DFT results

InGa3Al4As8 in Cm / TM / computed maximum bandgap in the neighbourhood of the Fermi energy: 0.810 eV / computed HOMO-LUMO gap: 0.810 eV